DFT results

crystal & case & method & ²⁷Al C$_{Q}$ [MHz] & spin density integrated over the atom's Voronoi cell [electrons] \\
\hline
wurtzite AlN & Be-on-Al substitution adjacent to a Li-on-Al substitution ($\mathrm{Be_{Al}}$–$\mathrm{Li_{Al}}$), charge -1, spin 1, about C1 symmetry, nucleus: Al with 4 N at 1.87 to 1.91 Å, 4.58 Å from the atom with the most spin & DD-PBE0 on HSE06 geometries & 5.39 & -0.003 \\